Simulation summary

LDA predicts that a neutral vacancy on the gallium sublattice (VGa) (next to 2 As and 2 P) in Ga3Al4P2As5 (I-4m2, tetragonal) (supercell size: 28 atoms, reference: pure elements) (remark: doubtful: it includes the strain energy of another functional's geometry) has an energy of formation of 4.02 eV. LDA gives a neutral O interstitial in SrZn3Ga2 (P6/mmm) (36-atom cell, from the pure elements) (remark: doubtful: it includes the strain energy of another functional's geometry) an energy of formation of -3.80 eV.